First-principles data

Compound  Space group  Theory  Result
TlRbCl$_{2}$  Fm-3m  r²SCAN+rVV10  net moment 0.00 μB/atom
Al$_{4}$ZrC$_{4}$  P-3m1  r2SCAN  shear modulus 138 GPa; Young's modulus 332 GPa